Relaxed structures from a DFT study of a Ga vacancy near the interface of pseudomorphic Al0.25Ga0.75N on GaN(0001)

They can include metastable forms and reference structures, such as a clean host or a free molecule. Learned potentials proposed many of the starting structures, and made any amorphous part.

A periodic cell (Al20Ga139N160, charge +3), relaxed in HSE06:
319
Lattice="12.7344 0 0 0 11.0283 0 0 0 25.7721" pbc="T T T"
N 3.174 1.833 0.672
N 6.343 1.829 0.725
N 9.528 1.831 0.662
N 12.704 1.843 0.699
N 1.583 4.576 0.725
N 4.755 4.575 0.731
N 7.939 4.584 0.713
N 11.125 4.584 0.707
N 3.173 7.331 0.717
N 6.349 7.34 0.672
N 9.534 7.345 0.709
N 12.719 7.325 0.664
N 4.769 10.108 0.721
N 7.943 10.102 0.71
N 11.111 10.104 0.699
N 1.577 10.099 0.771
Ga 4.751 0.92 1.337
Ga 7.947 0.915 1.319
Ga 11.112 0.92 1.313
Ga 1.568 0.965 1.27
Ga 6.355 3.667 1.34
Ga 9.532 3.661 1.32
Ga 12.711 3.675 1.338
Ga 1.573 6.414 1.319
Ga 4.773 6.413 1.326
Ga 7.941 6.423 1.319
Ga 11.12 6.417 1.316
Ga 3.207 9.158 1.282
Ga 6.363 9.17 1.316
Ga 9.525 9.179 1.324
Ga 12.674 9.15 1.255
Ga 3.168 3.653 1.35
N 1.549 0.927 3.282
N 4.729 0.912 3.337
N 7.933 0.912 3.288
N 11.112 0.909 3.269
N 6.348 3.666 3.305
N 9.533 3.665 3.287
N 12.718 3.673 3.288
N 1.578 6.416 3.298
N 4.757 6.406 3.304
N 7.942 6.422 3.289
N 11.126 6.427 3.288
N 3.18 9.17 3.311
N 6.349 9.169 3.29
N 9.53 9.179 3.29
N 12.692 9.162 3.282
N 3.157 3.611 3.356
Ga 1.56 10.103 3.446
Ga 6.351 1.833 3.911
Ga 9.53 1.832 3.918
Ga 1.566 4.569 3.928
Ga 4.755 4.561 3.926
Ga 7.947 4.585 3.916
Ga 11.124 4.581 3.913
Ga 3.168 7.318 3.902
Ga 6.356 7.329 3.913
Ga 9.532 7.343 3.908
Ga 12.716 7.321 3.895
Ga 4.782 10.099 3.901
Ga 7.942 10.105 3.897
Ga 11.104 10.119 3.885
Ga 3.116 1.772 3.969
Ga 12.678 1.843 3.972
N 12.646 1.884 5.846
N 6.348 1.838 5.88
N 9.517 1.834 5.88
N 4.737 4.535 5.897
N 1.581 4.591 5.898
N 7.944 4.59 5.882
N 11.124 4.613 5.877
N 3.171 7.339 5.878
N 6.353 7.33 5.883
N 0.007 7.354 5.87
N 9.539 7.365 5.878
N 4.808 10.102 5.877
N 7.946 10.118 5.866
N 11.113 10.128 5.858
N 3.06 1.69 6.11
Ga 7.961 0.924 6.514
Ga 11.168 0.968 6.482
Ga 12.713 3.632 6.48
Ga 6.369 3.671 6.53
Ga 9.544 3.67 6.503
Ga 1.58 6.416 6.539
Ga 4.796 6.368 6.522
Ga 7.96 6.418 6.517
Ga 11.098 6.404 6.51
Ga 6.427 9.156 6.521
Ga 9.5 9.196 6.512
Ga 4.878 0.872 6.58
Ga 3.133 3.688 6.588
Ga 3.497 9.019 6.628
Ga 12.413 9.039 6.604
N 2.253 0.759 6.758
N 2.068 0.836 8.005
N 0.014 9.223 8.444
N 4.855 0.919 8.499
N 7.975 0.92 8.468
N 11.145 0.926 8.46
N 0.011 3.716 8.466
N 3.204 3.738 8.511
N 6.382 3.688 8.484
N 9.564 3.691 8.468
N 1.599 6.449 8.481
N 4.793 6.447 8.469
N 7.973 6.446 8.47
N 11.155 6.473 8.463
N 3.234 9.17 8.479
N 6.389 9.194 8.47
N 9.569 9.209 8.467
Ga 1.633 10.082 9.029
Ga 3.336 1.937 9.118
Ga 6.428 1.863 9.148
Ga 9.524 1.861 9.117
Ga 4.817 4.63 9.147
Ga 7.975 4.615 9.124
Ga 11.122 4.65 9.119
Ga 0.014 7.346 9.14
Ga 6.389 7.359 9.127
Ga 9.551 7.372 9.124
Ga 7.974 10.121 9.132
Ga 11.129 10.143 9.143
Ga 12.478 2.015 9.19
Ga 1.596 4.619 9.152
Ga 3.202 7.314 9.155
Ga 4.838 10.122 9.165
N 0.01 1.856 11.05
N 3.193 1.853 11.027
N 1.605 10.155 10.966
N 6.383 1.853 11.083
N 9.564 1.854 11.06
N 1.602 4.618 11.083
N 4.787 4.615 11.083
N 7.973 4.612 11.07
N 11.151 4.618 11.064
N 0.013 7.378 11.063
N 3.192 7.365 11.078
N 6.377 7.366 11.066
N 9.56 7.366 11.067
N 4.794 10.124 11.082
N 7.968 10.125 11.072
N 11.156 10.127 11.068
Ga 1.613 0.939 11.699
Ga 4.793 0.936 11.729
Ga 7.973 0.932 11.736
Ga 11.133 0.926 11.739
Ga 0.009 3.718 11.731
Ga 3.195 3.698 11.728
Ga 6.384 3.695 11.726
Ga 9.558 3.692 11.727
Ga 7.967 6.447 11.728
Ga 1.599 6.456 11.74
Ga 4.794 6.452 11.74
Ga 11.148 6.457 11.729
Ga 0.016 9.216 11.705
Ga 3.192 9.212 11.697
Ga 6.386 9.194 11.738
Ga 9.556 9.199 11.72
N 1.627 0.95 13.64
N 0.014 9.176 13.649
N 3.181 9.209 13.629
N 9.559 9.204 13.65
N 7.997 0.948 13.677
N 4.748 0.951 13.667
N 11.121 0.95 13.671
N 0.005 3.688 13.651
N 3.188 3.651 13.668
N 6.373 3.69 13.656
N 9.558 3.655 13.672
N 1.567 6.464 13.676
N 4.809 6.466 13.68
N 7.935 6.464 13.673
N 11.18 6.466 13.671
N 6.373 9.168 13.678
Ga 0.008 1.852 14.302
Al 3.188 1.85 14.285
Ga 6.373 1.853 14.306
Al 9.555 1.853 14.292
Ga 1.597 4.607 14.308
Ga 4.783 4.606 14.307
Ga 7.963 4.608 14.307
Ga 11.146 4.609 14.307
Al 0.006 7.37 14.285
Ga 3.188 7.372 14.303
Al 6.374 7.364 14.294
Ga 9.555 7.366 14.306
Ga 1.599 10.125 14.301
Ga 4.776 10.121 14.299
Ga 7.967 10.12 14.309
Ga 11.149 10.118 14.302
N 3.182 1.845 16.169
N 9.554 1.847 16.176
N 0.004 1.88 16.244
N 6.367 1.88 16.249
N 1.563 4.587 16.249
N 11.175 4.588 16.249
N 0.002 7.366 16.17
N 3.184 7.4 16.247
N 6.368 7.36 16.178
N 9.553 7.396 16.25
N 1.623 10.104 16.243
N 4.743 10.1 16.244
N 11.116 10.1 16.245
N 4.804 4.586 16.25
N 7.93 4.586 16.251
N 7.99 10.1 16.252
Ga 1.6 0.932 16.864
Ga 4.767 0.931 16.86
Ga 7.967 0.932 16.861
Ga 11.137 0.931 16.861
Al 0.001 3.684 16.855
Ga 3.184 3.674 16.862
Al 6.367 3.684 16.856
Ga 9.551 3.676 16.862
Ga 1.585 6.449 16.86
Ga 4.782 6.447 16.861
Ga 7.952 6.445 16.863
Ga 11.152 6.448 16.86
Ga 0.002 9.191 16.862
Al 3.183 9.2 16.857
Ga 6.366 9.19 16.861
Al 9.552 9.198 16.856
N 6.363 3.68 18.743
N 12.731 3.679 18.742
N 3.179 9.195 18.745
N 9.548 9.195 18.744
N 1.62 0.941 18.814
N 4.738 0.941 18.812
N 7.987 0.942 18.812
N 11.108 0.941 18.812
N 3.18 3.641 18.812
N 9.547 3.643 18.812
N 1.556 6.457 18.812
N 4.802 6.456 18.813
N 7.923 6.456 18.813
N 11.173 6.457 18.812
N 6.362 9.158 18.813
N 12.733 9.158 18.813
Al 3.179 1.841 19.418
Al 9.546 1.842 19.413
Ga 12.731 1.85 19.418
Ga 6.362 1.85 19.416
Ga 1.581 4.595 19.414
Ga 4.778 4.594 19.416
Ga 7.947 4.595 19.416
Ga 11.145 4.595 19.414
Ga 3.18 7.364 19.419
Al 6.362 7.356 19.415
Ga 9.547 7.363 19.415
Al 12.731 7.356 19.416
Ga 1.595 10.109 19.421
Ga 4.764 10.109 19.419
Ga 7.961 10.109 19.415
Ga 11.133 10.108 19.417
N 3.174 1.837 21.31
N 9.541 1.837 21.303
N 6.358 7.351 21.306
N 12.728 7.353 21.309
N 6.358 1.875 21.375
N 12.728 1.874 21.378
N 1.553 4.576 21.373
N 4.799 4.575 21.375
N 7.917 4.575 21.375
N 11.167 4.576 21.372
N 3.176 7.39 21.381
N 9.542 7.388 21.372
N 1.617 10.09 21.383
N 4.733 10.089 21.38
N 7.981 10.091 21.373
N 11.104 10.088 21.377
Ga 1.591 0.922 21.974
Ga 4.761 0.923 21.97
Ga 7.956 0.923 21.969
Ga 11.124 0.923 21.964
Ga 3.175 3.668 21.97
Al 6.357 3.674 21.975
Ga 9.541 3.667 21.967
Al 12.726 3.678 21.97
Ga 1.577 6.434 21.969
Ga 4.776 6.434 21.971
Ga 7.943 6.435 21.969
Ga 11.139 6.435 21.966
Al 3.175 9.189 21.98
Ga 6.359 9.179 21.969
Al 9.54 9.188 21.968
Ga 12.726 9.18 21.973
N 1.613 0.932 23.949
N 4.73 0.934 23.936
N 7.976 0.934 23.933
N 11.091 0.936 23.927
N 3.172 3.631 23.934
N 9.537 3.633 23.929
N 6.352 3.67 23.876
N 12.723 3.676 23.869
N 1.547 6.442 23.936
N 4.798 6.442 23.938
N 7.911 6.447 23.932
N 11.162 6.447 23.929
N 6.354 9.143 23.935
N 12.724 9.146 23.948
N 3.171 9.185 23.89
N 9.534 9.184 23.866
Al 3.177 1.837 24.529
Ga 6.354 1.838 24.527
Al 9.533 1.836 24.527
Ga 12.711 1.844 24.508
Ga 1.579 4.581 24.526
Ga 4.765 4.582 24.53
Ga 7.942 4.587 24.521
Ga 11.13 4.587 24.517
Ga 3.174 7.34 24.515
Al 6.355 7.343 24.533
Ga 9.536 7.35 24.516
Al 12.72 7.335 24.522
Ga 1.582 10.102 24.525
Ga 4.768 10.107 24.517
Ga 7.949 10.103 24.517
Ga 11.116 10.106 24.505

A periodic cell (Al20Ga139N160, charge +3), relaxed in HSE06:
319
Lattice="12.7344 0 0 0 11.0283 0 0 0 25.7721" pbc="T T T"
N 6.339 1.847 0.727
N 3.179 1.851 0.669
N 9.514 1.853 0.666
N 1.592 4.612 0.725
N 4.753 4.598 0.731
N 7.934 4.601 0.714
N 11.117 4.62 0.711
N 3.175 7.373 0.732
N 6.349 7.357 0.675
N 9.533 7.362 0.715
N 12.726 7.371 0.685
N 1.586 10.107 0.712
N 4.756 10.12 0.736
N 7.944 10.117 0.717
N 11.13 10.1 0.72
N 12.713 1.855 0.772
Ga 1.617 0.91 1.254
Ga 4.751 0.929 1.346
Ga 7.928 0.926 1.323
Ga 11.073 0.908 1.256
Ga 3.173 3.669 1.343
Ga 6.347 3.684 1.342
Ga 9.524 3.688 1.314
Ga 12.716 3.741 1.274
Ga 4.766 6.441 1.334
Ga 7.935 6.442 1.321
Ga 1.582 6.459 1.328
Ga 11.131 6.464 1.321
Ga 0 9.2 1.338
Ga 6.352 9.187 1.325
Ga 9.526 9.192 1.331
Ga 3.172 9.202 1.36
N 1.566 0.935 3.268
N 4.716 0.931 3.338
N 7.925 0.929 3.298
N 11.088 0.923 3.285
N 3.151 3.64 3.343
N 6.34 3.682 3.308
N 9.532 3.691 3.29
N 12.71 3.719 3.299
N 1.579 6.45 3.304
N 4.752 6.432 3.308
N 7.943 6.439 3.29
N 11.144 6.465 3.299
N 0.019 9.234 3.339
N 3.148 9.226 3.348
N 6.353 9.187 3.295
N 9.54 9.203 3.299
Ga 12.694 1.859 3.434
Ga 6.326 1.847 3.924
Ga 9.5 1.863 3.9
Ga 1.588 4.618 3.906
Ga 4.748 4.59 3.934
Ga 7.929 4.606 3.919
Ga 11.104 4.63 3.897
Ga 6.351 7.349 3.926
Ga 0.002 7.383 3.931
Ga 3.174 7.372 3.927
Ga 9.529 7.361 3.906
Ga 4.777 10.109 3.934
Ga 7.939 10.114 3.916
Ga 11.127 10.108 3.901
Ga 3.114 1.807 3.981
Ga 1.59 10.184 3.975
N 6.294 1.835 5.888
N 9.517 1.866 5.868
N 4.699 4.534 5.898
N 1.587 4.612 5.873
N 7.934 4.583 5.882
N 11.119 4.629 5.869
N 6.354 7.321 5.886
N 0.033 7.448 5.899
N 3.18 7.404 5.889
N 9.536 7.352 5.871
N 4.822 10.086 5.888
N 7.965 10.113 5.883
N 11.153 10.122 5.867
N 2.95 1.591 6.058
N 1.7 10.433 6.056
Ga 7.874 0.914 6.527
Ga 6.334 3.671 6.534
Ga 9.519 3.703 6.54
Ga 4.756 6.411 6.529
Ga 7.944 6.417 6.528
Ga 1.62 6.508 6.538
Ga 11.138 6.526 6.527
Ga 6.387 9.155 6.533
Ga 9.519 9.158 6.527
N 1.73 0.84 6.585
Ga 4.756 0.85 6.566
Ga 10.813 0.758 6.625
Ga 3.11 3.612 6.565
Ga 12.719 4.05 6.63
Ga 3.25 9.233 6.567
Ga 0.037 9.304 6.562
N 1.694 0.86 8.133
N 4.823 0.888 8.491
N 7.984 0.914 8.468
N 11.158 0.913 8.452
N 0.013 3.672 8.457
N 3.185 3.654 8.482
N 6.377 3.664 8.48
N 9.56 3.677 8.474
N 1.606 6.423 8.474
N 4.787 6.412 8.473
N 7.976 6.425 8.473
N 11.163 6.431 8.466
N 0.025 9.198 8.479
N 3.234 9.162 8.493
N 6.398 9.172 8.478
N 9.577 9.187 8.47
Ga 0.062 1.804 8.993
Ga 3.238 1.811 9.067
Ga 6.394 1.833 9.14
Ga 9.545 1.857 9.146
Ga 4.792 4.583 9.13
Ga 7.959 4.596 9.133
Ga 11.123 4.603 9.148
Ga 0.019 7.347 9.129
Ga 3.212 7.328 9.141
Ga 6.381 7.336 9.128
Ga 9.557 7.343 9.133
Ga 1.645 10.079 9.07
Ga 7.976 10.101 9.133
Ga 1.63 4.599 9.152
Ga 4.823 10.084 9.152
Ga 11.163 10.079 9.15
N 0.044 1.813 10.954
N 3.188 1.816 11.007
N 1.612 10.12 11.012
N 6.386 1.828 11.075
N 9.572 1.833 11.065
N 1.607 4.589 11.07
N 4.783 4.584 11.069
N 7.975 4.589 11.072
N 11.156 4.588 11.069
N 0.017 7.35 11.061
N 3.195 7.339 11.075
N 6.38 7.34 11.067
N 9.567 7.343 11.07
N 4.801 10.098 11.081
N 7.976 10.104 11.071
N 11.162 10.105 11.069
Ga 1.613 0.911 11.703
Ga 4.787 0.91 11.714
Ga 7.976 0.909 11.732
Ga 11.173 0.919 11.696
Ga 0.017 3.652 11.684
Ga 3.198 3.654 11.71
Ga 6.38 3.669 11.718
Ga 9.56 3.671 11.732
Ga 1.603 6.43 11.731
Ga 4.791 6.423 11.73
Ga 7.97 6.427 11.729
Ga 11.161 6.433 11.729
Ga 0.026 9.188 11.71
Ga 3.2 9.185 11.702
Ga 6.388 9.174 11.733
Ga 9.564 9.182 11.719
N 1.631 0.932 13.647
N 11.133 0.937 13.645
N 0.01 3.66 13.621
N 3.189 9.187 13.637
N 4.752 0.934 13.661
N 8.002 0.931 13.674
N 3.192 3.629 13.656
N 9.561 3.637 13.672
N 6.377 3.672 13.651
N 1.57 6.442 13.672
N 4.814 6.444 13.674
N 7.941 6.446 13.675
N 11.185 6.445 13.671
N 6.379 9.15 13.677
N 0.017 9.154 13.656
N 9.564 9.186 13.65
Ga 0.013 1.834 14.297
Al 3.192 1.831 14.28
Ga 6.376 1.835 14.299
Al 9.566 1.833 14.28
Ga 1.598 4.582 14.29
Ga 4.784 4.587 14.299
Ga 7.966 4.59 14.305
Ga 11.159 4.586 14.295
Al 0.011 7.35 14.283
Al 6.377 7.346 14.289
Ga 9.562 7.349 14.304
Ga 3.192 7.35 14.299
Ga 1.605 10.106 14.297
Ga 4.782 10.104 14.295
Ga 7.972 10.103 14.305
Ga 11.156 10.107 14.291
N 3.187 1.834 16.168
N 9.56 1.834 16.169
N 0.007 1.871 16.243
N 6.372 1.869 16.247
N 1.565 4.573 16.24
N 4.808 4.574 16.247
N 11.182 4.574 16.243
N 6.372 7.349 16.176
N 0.006 7.353 16.171
N 3.188 7.386 16.246
N 1.627 10.092 16.244
N 4.749 10.09 16.244
N 11.12 10.092 16.241
N 7.935 4.574 16.251
N 9.557 7.385 16.25
N 7.995 10.09 16.251
Ga 1.604 0.922 16.859
Ga 4.771 0.921 16.856
Ga 7.973 0.922 16.856
Ga 11.142 0.922 16.858
Al 0.005 3.673 16.853
Ga 3.186 3.664 16.856
Al 6.37 3.674 16.852
Ga 9.558 3.665 16.856
Ga 1.589 6.434 16.853
Ga 4.786 6.435 16.856
Ga 7.956 6.436 16.859
Ga 11.156 6.435 16.856
Ga 0.005 9.182 16.856
Al 3.188 9.189 16.851
Ga 6.371 9.18 16.856
Al 9.557 9.189 16.852
N 0 3.676 18.745
N 6.366 3.677 18.743
N 3.182 9.191 18.743
N 9.553 9.192 18.744
N 1.623 0.939 18.814
N 4.741 0.939 18.811
N 7.992 0.939 18.812
N 11.111 0.939 18.814
N 3.182 3.639 18.813
N 9.552 3.639 18.813
N 1.559 6.451 18.81
N 4.807 6.452 18.812
N 7.926 6.453 18.814
N 11.176 6.452 18.812
N 0 9.155 18.813
N 6.366 9.154 18.812
Ga -0.001 1.847 19.418
Al 3.182 1.839 19.415
Ga 6.366 1.847 19.412
Al 9.55 1.839 19.414
Ga 1.584 4.593 19.415
Ga 4.781 4.593 19.413
Ga 7.95 4.592 19.412
Ga 11.149 4.592 19.415
Al 0 7.353 19.411
Ga 3.183 7.36 19.413
Al 6.365 7.354 19.413
Ga 9.551 7.361 19.412
Ga 1.599 10.107 19.415
Ga 4.768 10.106 19.413
Ga 7.965 10.106 19.412
Ga 11.136 10.107 19.415
N 3.177 1.841 21.311
N 9.546 1.841 21.311
N 6.36 7.356 21.308
N 12.731 7.356 21.306
N 6.36 1.879 21.375
N 12.728 1.88 21.386
N 1.553 4.581 21.382
N 4.801 4.581 21.376
N 7.919 4.58 21.376
N 11.17 4.581 21.381
N 3.178 7.393 21.377
N 9.546 7.393 21.376
N 1.62 10.096 21.381
N 4.738 10.094 21.375
N 7.984 10.094 21.376
N 11.105 10.096 21.381
Ga 1.593 0.928 21.973
Ga 4.764 0.925 21.968
Ga 7.956 0.926 21.967
Ga 11.128 0.927 21.972
Ga 3.18 3.673 21.967
Al 6.359 3.68 21.972
Ga 9.542 3.674 21.965
Al 12.729 3.682 21.977
Ga 1.581 6.444 21.971
Ga 4.776 6.441 21.971
Ga 7.944 6.441 21.967
Ga 11.145 6.445 21.966
Al 3.181 9.193 21.971
Ga 6.359 9.185 21.971
Al 9.542 9.194 21.97
Ga 12.729 9.185 21.965
N 4.73 0.942 23.936
N 7.976 0.945 23.936
N 3.175 3.644 23.936
N 9.537 3.646 23.934
N 6.352 3.681 23.877
N 12.725 3.685 23.891
N 1.55 6.463 23.943
N 4.797 6.457 23.941
N 7.912 6.46 23.935
N 11.168 6.466 23.937
N 3.178 9.196 23.875
N 6.353 9.157 23.941
N 9.538 9.197 23.873
N 12.726 9.156 23.935
N 1.613 0.946 23.954
N 11.097 0.945 23.954
Al 3.181 1.849 24.525
Ga 6.35 1.848 24.526
Al 9.526 1.849 24.522
Ga 12.721 1.851 24.519
Ga 1.59 4.606 24.516
Ga 4.767 4.6 24.529
Ga 7.937 4.601 24.518
Ga 11.125 4.609 24.508
Ga 3.178 7.367 24.53
Al 6.354 7.358 24.535
Ga 9.536 7.363 24.518
Al 12.726 7.361 24.537
Ga 1.589 10.103 24.511
Ga 4.761 10.114 24.531
Ga 7.948 10.114 24.52
Ga 11.129 10.102 24.513

A periodic cell (Al20Ga139N160, charge +2, net moment 1 μB), relaxed in HSE06:
319
Lattice="12.7344 0 0 0 11.0283 0 0 0 25.7721" pbc="T T T"
N 0.032 1.843 0.742
N 9.585 1.844 0.685
N 3.213 1.857 0.674
N 6.394 1.853 0.717
N 1.606 4.601 0.738
N 4.798 4.614 0.719
N 7.984 4.605 0.715
N 11.176 4.597 0.735
N 0.018 7.37 0.694
N 3.195 7.378 0.733
N 6.384 7.366 0.673
N 9.572 7.359 0.722
N 1.608 10.132 0.742
N 4.781 10.121 0.733
N 7.978 10.117 0.718
N 11.161 10.118 0.741
Ga 1.642 0.947 1.333
Ga 4.798 0.94 1.325
Ga 7.99 0.93 1.326
Ga 11.168 0.929 1.349
Ga 3.213 3.686 1.327
Ga 6.392 3.693 1.334
Ga 9.573 3.68 1.333
Ga 1.604 6.447 1.338
Ga 7.97 6.446 1.328
Ga 11.165 6.441 1.339
Ga 4.796 6.457 1.33
Ga 6.382 9.197 1.328
Ga 9.563 9.194 1.344
Ga 0.023 3.673 1.366
Ga 0.021 9.201 1.351
Ga 3.19 9.211 1.363
N 4.815 0.947 3.3
N 8.003 0.929 3.292
N 11.201 0.925 3.345
N 1.691 0.973 3.341
N 3.224 3.7 3.303
N 6.396 3.7 3.292
N 9.582 3.681 3.301
N 1.606 6.44 3.309
N 7.969 6.448 3.293
N 11.172 6.43 3.312
N 4.782 6.474 3.297
N 0.035 9.22 3.349
N 6.372 9.21 3.295
N 9.562 9.19 3.306
N 0.037 3.638 3.361
N 3.163 9.236 3.357
Ga 0.082 1.795 3.944
Ga 9.585 1.848 3.928
Ga 6.419 1.865 3.907
Ga 1.624 4.601 3.922
Ga 4.817 4.637 3.91
Ga 7.99 4.611 3.919
Ga 11.174 4.584 3.936
Ga 9.566 7.347 3.925
Ga 0.021 7.359 3.934
Ga 3.187 7.381 3.932
Ga 6.382 7.374 3.926
Ga 4.79 10.136 3.917
Ga 7.97 10.119 3.919
Ga 11.14 10.103 3.935
Ga 1.592 10.197 3.944
Ga 3.281 1.896 3.982
N 9.592 1.831 5.889
N 6.402 1.87 5.864
N 1.648 4.546 5.883
N 11.22 4.519 5.9
N 4.806 4.642 5.868
N 7.996 4.603 5.879
N 9.566 7.32 5.885
N 0.023 7.353 5.895
N 3.148 7.442 5.897
N 6.362 7.385 5.885
N 7.945 10.114 5.88
N 11.098 10.072 5.892
N 4.732 10.191 5.876
N 0.219 1.543 6.08
N 1.441 10.436 6.079
Ga 4.747 1.034 6.436
Ga 3.269 3.609 6.44
Ga 7.962 0.919 6.517
Ga 6.397 3.706 6.505
Ga 9.573 3.669 6.53
Ga 1.613 6.424 6.529
Ga 7.953 6.437 6.519
Ga 11.156 6.395 6.523
Ga 4.765 6.478 6.516
Ga 6.344 9.225 6.517
Ga 9.504 9.152 6.528
Ga 11.086 0.834 6.566
Ga 0.093 3.638 6.568
Ga 12.636 9.158 6.566
Ga 3.184 9.283 6.565
N 1.181 0.676 6.69
N 1.415 0.813 8.087
N 4.736 0.92 8.4
N 3.168 3.649 8.403
N 7.928 0.908 8.465
N 11.084 0.881 8.488
N 6.356 3.675 8.457
N 9.538 3.662 8.476
N 12.73 3.651 8.484
N 1.58 6.413 8.471
N 4.752 6.432 8.463
N 7.937 6.426 8.47
N 11.125 6.405 8.47
N 12.676 9.147 8.487
N 3.156 9.192 8.481
N 6.334 9.192 8.464
N 9.514 9.168 8.478
Ga 3.195 1.847 9.025
Ga 6.345 1.84 9.093
Ga 9.502 1.832 9.128
Ga 12.651 1.822 9.074
Ga 1.594 4.579 9.108
Ga 4.769 4.591 9.091
Ga 7.946 4.593 9.116
Ga 11.119 4.579 9.124
Ga 3.169 7.335 9.119
Ga 6.35 7.349 9.11
Ga 9.529 7.329 9.121
Ga 12.71 7.305 9.128
Ga 1.537 10.04 9.073
Ga 4.759 10.116 9.104
Ga 7.928 10.1 9.119
Ga 11.09 10.075 9.147
N 3.132 1.81 10.966
N 6.337 1.826 11.042
N 12.724 1.808 11.009
N 1.583 4.582 11.048
N 4.749 4.582 11.04
N 1.561 10.115 11.008
N 4.756 10.108 11.046
N 9.527 1.828 11.065
N 7.944 4.586 11.063
N 11.127 4.58 11.065
N 3.164 7.344 11.059
N 6.348 7.344 11.055
N 9.536 7.334 11.068
N 12.72 7.335 11.064
N 7.935 10.1 11.065
N 11.119 10.093 11.078
Ga 1.568 0.905 11.698
Ga 4.745 0.912 11.687
Ga 7.933 0.909 11.713
Ga 11.117 0.906 11.707
Ga 3.165 3.655 11.687
Ga 6.348 3.667 11.691
Ga 9.531 3.665 11.718
Ga 12.723 3.659 11.684
Ga 1.577 6.421 11.714
Ga 4.76 6.423 11.706
Ga 7.937 6.424 11.715
Ga 11.127 6.419 11.721
Ga 3.163 9.187 11.682
Ga 6.345 9.179 11.71
Ga 9.522 9.173 11.712
Ga 12.713 9.174 11.707
N 1.608 0.928 13.643
N 4.723 0.933 13.639
N 3.171 3.624 13.639
N 6.352 3.669 13.631
N 12.724 3.661 13.624
N 3.164 9.186 13.622
N 9.535 9.182 13.648
N 7.971 0.93 13.662
N 11.102 0.93 13.656
N 9.538 3.635 13.667
N 1.55 6.438 13.662
N 4.791 6.441 13.658
N 7.915 6.444 13.666
N 11.161 6.441 13.669
N 6.348 9.15 13.661
N 12.725 9.149 13.656
Al 3.169 1.83 14.27
Ga 6.349 1.834 14.284
Al 9.537 1.831 14.274
Ga 12.722 1.832 14.289
Ga 1.58 4.581 14.282
Ga 4.763 4.584 14.283
Ga 7.943 4.587 14.291
Ga 11.135 4.583 14.29
Ga 3.171 7.348 14.284
Al 6.353 7.345 14.275
Ga 9.537 7.345 14.297
Al 12.724 7.343 14.275
Ga 1.581 10.101 14.289
Ga 4.756 10.104 14.281
Ga 7.944 10.102 14.293
Ga 11.129 10.1 14.289
N 3.175 1.833 16.159
N 9.545 1.832 16.165
N 6.357 1.868 16.236
N 12.729 1.868 16.238
N 1.556 4.571 16.234
N 4.796 4.572 16.235
N 7.921 4.573 16.242
N 11.169 4.572 16.241
N 6.359 7.348 16.166
N 12.729 7.349 16.166
N 3.177 7.386 16.236
N 9.545 7.382 16.246
N 1.615 10.09 16.237
N 4.736 10.09 16.233
N 7.981 10.088 16.243
N 11.107 10.088 16.24
Ga 4.76 0.92 16.85
Al 6.359 3.672 16.845
Al 12.73 3.672 16.847
Ga 1.579 6.433 16.848
Ga 4.775 6.434 16.849
Al 3.177 9.188 16.845
Ga 6.359 9.179 16.85
Al 9.545 9.187 16.848
Ga 1.593 0.92 16.853
Ga 7.959 0.92 16.85
Ga 11.129 0.919 16.852
Ga 3.177 3.663 16.85
Ga 9.545 3.663 16.851
Ga 7.944 6.433 16.853
Ga 11.146 6.433 16.852
Ga 12.729 9.178 16.852
N 0.001 3.675 18.739
N 6.366 3.676 18.737
N 3.182 9.19 18.737
N 9.551 9.191 18.74
N 1.625 0.938 18.808
N 4.742 0.938 18.806
N 7.992 0.939 18.807
N 11.112 0.937 18.808
N 3.183 3.638 18.806
N 9.552 3.639 18.807
N 1.56 6.451 18.806
N 4.806 6.452 18.805
N 7.926 6.452 18.809
N 11.177 6.451 18.809
N 0.001 9.153 18.808
N 6.365 9.154 18.806
Ga 0.001 1.846 19.415
Al 3.185 1.839 19.413
Ga 6.368 1.846 19.412
Al 9.553 1.838 19.412
Ga 1.586 4.592 19.414
Ga 4.782 4.592 19.412
Ga 7.953 4.591 19.412
Ga 11.151 4.591 19.414
Al 0.002 7.352 19.414
Ga 3.183 7.36 19.413
Al 6.367 7.353 19.411
Ga 9.552 7.36 19.414
Ga 1.599 10.105 19.415
Ga 4.768 10.105 19.413
Ga 7.966 10.106 19.413
Ga 11.137 10.105 19.415
N 3.191 1.843 21.307
N 9.561 1.841 21.306
N 0.008 7.357 21.309
N 6.373 7.357 21.304
N 0.008 1.879 21.378
N 6.375 1.879 21.374
N 1.566 4.581 21.377
N 4.814 4.582 21.374
N 7.936 4.58 21.374
N 11.184 4.58 21.377
N 3.188 7.394 21.376
N 9.559 7.393 21.376
N 1.63 10.095 21.378
N 4.748 10.095 21.375
N 7.998 10.094 21.375
N 11.119 10.095 21.378
Ga 1.607 0.928 21.976
Ga 4.777 0.927 21.972
Ga 7.976 0.928 21.973
Ga 11.145 0.927 21.977
Al 0.009 3.68 21.979
Ga 3.191 3.674 21.974
Al 6.375 3.681 21.973
Ga 9.56 3.671 21.975
Ga 1.591 6.442 21.979
Ga 4.789 6.443 21.973
Ga 7.959 6.442 21.971
Ga 11.159 6.441 21.977
Ga 0.007 9.186 21.979
Al 3.189 9.195 21.978
Ga 6.373 9.187 21.973
Al 9.559 9.194 21.977
N 1.642 0.947 23.944
N 4.757 0.946 23.938
N 8.012 0.947 23.938
N 11.127 0.944 23.945
N 3.196 3.647 23.94
N 9.569 3.643 23.941
N 0.016 3.68 23.882
N 6.381 3.685 23.873
N 1.569 6.46 23.948
N 4.819 6.465 23.938
N 7.938 6.461 23.935
N 11.193 6.458 23.944
N 0.014 9.159 23.948
N 3.192 9.201 23.881
N 6.377 9.161 23.938
N 9.567 9.198 23.879
Ga 0.018 1.849 24.538
Al 3.202 1.849 24.535
Al 9.571 1.845 24.545
Ga 6.385 1.852 24.525
Ga 1.601 4.599 24.537
Ga 4.795 4.605 24.526
Ga 7.972 4.601 24.525
Ga 11.165 4.598 24.537
Ga 3.195 7.369 24.535
Al 6.38 7.362 24.538
Ga 9.565 7.362 24.53
Ga 1.608 10.118 24.538
Ga 4.782 10.115 24.533
Ga 7.976 10.114 24.527
Ga 11.153 10.114 24.54
Al 0.013 7.362 24.551
